Computed values

| compound | space group | case | method | remark | result |
|---|---|---|---|---|---|
| HZO (HfZrO4) | No. 2 | substitutional rhodium impurity at the hafnium site (Rh_Hf), an ordered alloy | DD-RSH-CAM | - | E_ZPL (electron capture, initial charge 0) 4.27 eV; lattice relaxation energy for electron capture by the 0 charge state 0.86 eV; average vibrational quantum for electron capture by a centre of charge 0 77 meV; lower bound on the HR factor for electron capture at charge 0 11.2; classical barrier for electron capture by multiphonon emission at a center of charge 0 3.39 eV; luminescence band maximum for radiative capture of an electron by the defect with charge 0 3.41 eV |
| alpha-silicon nitride | No. 159 | substitutional carbon impurity at the silicon site (C_Si), on the 6c site with 4 N neighbours at a mean 1.74 Å | hybrid DFT (HSE06) | - | ZPL energy for hole capture by the -1 charge state 4.44 eV; Franck–Condon shift for hole capture at charge -1 1.28 eV; average phonon energy for hole capture in charge state -1 78 meV; lower-bound Huang-Rhys factor for capture of a hole by the defect with charge -1 16.3; classical barrier ΔE_b for non-radiative hole capture in the -1 charge state 1.96 eV; emission peak energy for radiative hole capture in charge state -1 3.16 eV |
| Si2CN4 | Aea2 | Cr on C's site | r2SCAN with HSE06 band edges | this method missed its lab check on levels | ZPL energy for hole capture by the -1 charge state 3.67 eV; Franck–Condon shift for hole capture at charge -1 1.83 eV; average phonon energy for hole capture in charge state -1 68 meV; lower-bound Huang-Rhys factor for capture of a hole by the defect with charge -1 26.8; classical barrier ΔE_b for non-radiative hole capture in the -1 charge state 0.46 eV; free-to-bound emission linewidth at 300 K (hole capture in charge state -1) 0.89 eV |
| stibnite antimony sulfide | - | substitutional carbon impurity at the antimony site (C_Sb), on the 4c site with 5 S neighbours at a mean 2.70 Å | r2SCAN+rVV10 with HSE06 band edges | this method missed its lab check on levels | ZPL energy for hole capture by the -1 charge state 1.56 eV; Franck–Condon shift for hole capture at charge -1 0.29 eV; average phonon energy for hole capture in charge state -1 40 meV; lower-bound Huang-Rhys factor for capture of a hole by the defect with charge -1 7.2; classical barrier ΔE_b for non-radiative hole capture in the -1 charge state 1.41 eV; free-to-bound emission linewidth at 300 K (hole capture in charge state -1) 0.31 eV |
| rutile magnesium fluoride | - | substitutional erbium impurity at the magnesium site (Er_Mg) | DD-RSH-CAM | a lower state may be missing; this method missed its lab check on levels | ZPL energy for hole capture by the 0 charge state 12.27 eV; Franck–Condon shift for hole capture at charge 0 1.65 eV; average phonon energy for hole capture in charge state 0 58 meV; lower-bound Huang-Rhys factor for capture of a hole by the defect with charge 0 28.2; classical barrier ΔE_b for non-radiative hole capture in the 0 charge state 17.09 eV; emission peak energy for radiative hole capture in charge state 0 10.62 eV |
| orthorhombic MgZnO2 | No. 26 | substitutional gold impurity at the zinc site (Au_Zn), an ordered alloy | DD-RSH-CAM | this method missed its lab check on levels | E_ZPL (electron capture, initial charge +1) 3.18 eV; lattice relaxation energy for electron capture by the +1 charge state 2.05 eV; average vibrational quantum for electron capture by a centre of charge +1 58 meV; lower bound on the HR factor for electron capture at charge +1 35.1; classical barrier for electron capture by multiphonon emission at a center of charge +1 0.16 eV; luminescence band maximum for radiative capture of an electron by the defect with charge +1 1.13 eV |
| tetragonal InAlP2 | No. 115 | substitutional antimony impurity at the indium site (Sb_In) | hybrid DFT (HSE06) | - | E_ZPL (electron capture, initial charge +2) 1.27 eV; lattice relaxation energy for electron capture by the +2 charge state 0.29 eV; average vibrational quantum for electron capture by a centre of charge +2 38 meV; lower bound on the HR factor for electron capture at charge +2 7.7; classical barrier for electron capture by multiphonon emission at a center of charge +2 0.81 eV; luminescence band maximum for radiative capture of an electron by the defect with charge +2 0.98 eV |
| monoclinic Al7BN8 | No. 8 | substitutional vanadium impurity at the boron site, an ordered alloy | hybrid DFT (HSE06) | this method missed its lab check on levels | E_ZPL (electron capture, initial charge +1) 3.17 eV; lattice relaxation energy for electron capture by the +1 charge state 0.87 eV; average vibrational quantum for electron capture by a centre of charge +1 94 meV; lower bound on the HR factor for electron capture at charge +1 9.2; classical barrier for electron capture by multiphonon emission at a center of charge +1 1.51 eV; luminescence band maximum for radiative capture of an electron by the defect with charge +1 2.30 eV |
| cubic Al8SbAs7 | No. 216 | interstitial manganese atom (Mn_i), an ordered alloy | hybrid DFT (HSE06) | a lower state may be missing; this method missed its lab check on levels | ZPL energy for hole capture by the +1 charge state 1.20 eV; Franck–Condon shift for hole capture at charge +1 0.19 eV; average phonon energy for hole capture in charge state +1 35 meV; lower-bound Huang-Rhys factor for capture of a hole by the defect with charge +1 5.3; classical barrier ΔE_b for non-radiative hole capture in the +1 charge state 1.35 eV; emission peak energy for radiative hole capture in charge state +1 1.01 eV |
| MgZn3Se4 | P-43m | As on Se's site, an ordered alloy | r2SCAN with HSE06 band edges | this method missed its lab check on levels | E_ZPL (electron capture, initial charge 0) 1.67 eV; lattice relaxation energy for electron capture by the 0 charge state 0.38 eV; average vibrational quantum for electron capture by a centre of charge 0 28 meV; lower bound on the HR factor for electron capture at charge 0 13.6; classical barrier for electron capture by multiphonon emission at a center of charge 0 1.09 eV; luminescence band width at 300 K for capture of an electron by the defect with charge 0 0.35 eV |
| CuAu-ordered GaAlAs2 | - | substitutional cerium impurity at the aluminum site (Ce_Al), an ordered alloy | r2SCAN with HSE06 band edges | not checked against measurements | E_ZPL (electron capture, initial charge +1) 1.57 eV; lattice relaxation energy for electron capture by the +1 charge state 0.20 eV; average vibrational quantum for electron capture by a centre of charge +1 18 meV; classical barrier for electron capture by multiphonon emission at a center of charge +1 2.35 eV; luminescence band width at 300 K for capture of an electron by the defect with charge +1 0.24 eV |
| cubic GaAl3P4 | No. 215 | substitutional bismuth impurity at the gallium site (Bi_Ga), an ordered alloy | DD-RSH-CAM | - | ZPL energy for hole capture by the 0 charge state 1.34 eV; Franck–Condon shift for hole capture at charge 0 0.15 eV; average phonon energy for hole capture in charge state 0 45 meV; lower-bound Huang-Rhys factor for capture of a hole by the defect with charge 0 3.2; classical barrier ΔE_b for non-radiative hole capture in the 0 charge state 2.46 eV; emission peak energy for radiative hole capture in charge state 0 1.20 eV |
| rhombohedral BTO | No. 160 | interstitial zinc atom (Zn_i) | hybrid DFT (HSE06) | a lower state may be missing; this method missed its lab check on levels | ZPL energy for hole capture by the +1 charge state 3.44 eV; Franck–Condon shift for hole capture at charge +1 1.08 eV; average phonon energy for hole capture in charge state +1 78 meV; lower-bound Huang-Rhys factor for capture of a hole by the defect with charge +1 13.7; classical barrier ΔE_b for non-radiative hole capture in the +1 charge state 1.30 eV; emission peak energy for radiative hole capture in charge state +1 2.36 eV |
| cubic Zn4SeS3 | No. 215 | substitutional tin impurity at the selenium site (Sn_Se), an ordered alloy | r2SCAN with HSE06 band edges | - | E_ZPL (electron capture, initial charge +1) 1.60 eV; lattice relaxation energy for electron capture by the +1 charge state 0.43 eV; average vibrational quantum for electron capture by a centre of charge +1 23 meV; lower bound on the HR factor for electron capture at charge +1 19.3; classical barrier for electron capture by multiphonon emission at a center of charge +1 0.79 eV; luminescence band width at 300 K for capture of an electron by the defect with charge +1 0.36 eV |
| hafnon (hafnium silicate) | - | substitutional copper impurity at the hafnium site (Cu_Hf) | r2SCAN with HSE06 band edges | an unsure finite-size correction; this method missed its lab check on levels | ZPL energy for hole capture by the -3 charge state 5.10 eV; Franck–Condon shift for hole capture at charge -3 0.87 eV; average phonon energy for hole capture in charge state -3 79 meV; lower-bound Huang-Rhys factor for capture of a hole by the defect with charge -3 11.0; classical barrier ΔE_b for non-radiative hole capture in the -3 charge state 5.18 eV; free-to-bound emission linewidth at 300 K (hole capture in charge state -3) 0.65 eV |
| monoclinic YAl3N4 | No. 8 | substitutional rhenium impurity at the yttrium site (Re_Y), an ordered alloy | r2SCAN with HSE06 band edges | - | ZPL energy for hole capture by the +1 charge state 1.96 eV; Franck–Condon shift for hole capture at charge +1 0.64 eV; average phonon energy for hole capture in charge state +1 68 meV; lower-bound Huang-Rhys factor for capture of a hole by the defect with charge +1 9.5; classical barrier ΔE_b for non-radiative hole capture in the +1 charge state 0.68 eV; free-to-bound emission linewidth at 300 K (hole capture in charge state +1) 0.53 eV |
| GaAlSb2 | P-4m2 | Rh on Al's site, an ordered alloy | DD-RSH-CAM | a lower state may be missing | E_ZPL (electron capture, initial charge +1) 0.91 eV |
| 2H-molybdenum ditelluride | No. 194 | substitutional bromine impurity at the tellurium site (Br_Te) | r2SCAN+rVV10 with HSE06 band edges | this method missed its lab check on levels | ZPL energy for hole capture by the 0 charge state 1.00 eV; Franck–Condon shift for hole capture at charge 0 0.12 eV; average phonon energy for hole capture in charge state 0 22 meV; lower-bound Huang-Rhys factor for capture of a hole by the defect with charge 0 5.4; classical barrier ΔE_b for non-radiative hole capture in the 0 charge state 1.70 eV; free-to-bound emission linewidth at 300 K (hole capture in charge state 0) 0.19 eV |
| triclinic Ge4SeS3 | No. 2 | interstitial gold atom (Au_i), an ordered alloy | r2SCAN+rVV10 with HSE06 band edges | a lower state may be missing | ZPL energy for hole capture by the -1 charge state 0.90 eV; Franck–Condon shift for hole capture at charge -1 0.33 eV; average phonon energy for hole capture in charge state -1 18 meV; lower-bound Huang-Rhys factor for capture of a hole by the defect with charge -1 18.2; classical barrier ΔE_b for non-radiative hole capture in the -1 charge state 0.24 eV; free-to-bound emission linewidth at 300 K (hole capture in charge state -1) 0.32 eV |
| tetragonal PTO | No. 99 | substitutional bromine impurity at the oxygen site (Br_O), on the 1b site with 1 Ti neighbours at a mean 1.76 Å | r2SCAN with HSE06 band edges + a polaron self-interaction correction | this method missed its lab check on levels | ZPL energy for hole capture by the 0 charge state 2.64 eV; Franck–Condon shift for hole capture at charge 0 0.61 eV; average phonon energy for hole capture in charge state 0 85 meV; lower-bound Huang-Rhys factor for capture of a hole by the defect with charge 0 7.2; classical barrier ΔE_b for non-radiative hole capture in the 0 charge state 1.69 eV; free-to-bound emission linewidth at 300 K (hole capture in charge state 0) 0.56 eV |
| c-boron arsenide | - | substitutional lithium impurity at the boron site (Li_B) | r2SCAN with HSE06 band edges | - | ZPL energy for hole capture by the -2 charge state 1.01 eV |
| cubic MgZn7Se8 | No. 216 | substitutional rhodium impurity at the magnesium site (Rh_Mg), an ordered alloy | DD-RSH-CAM | - | ZPL energy for hole capture by the -1 charge state 2.48 eV; Franck–Condon shift for hole capture at charge -1 0.31 eV; average phonon energy for hole capture in charge state -1 20 meV; lower-bound Huang-Rhys factor for capture of a hole by the defect with charge -1 15.3; classical barrier ΔE_b for non-radiative hole capture in the -1 charge state 3.79 eV; emission peak energy for radiative hole capture in charge state -1 2.17 eV |